Simulation summary

Q: What does SevenNet-0 (machine-learned potential) give for YSc2Ga2N5 [Immm]?
A: The volume is 11.7 Å³/atom.

Q: What does GFN1-xTB (tight binding) give for Ag1 Br2 Cu1 [R3m] (-3% [0001] uniaxial strain)?
A: The volume is 27.6 Å³/atom.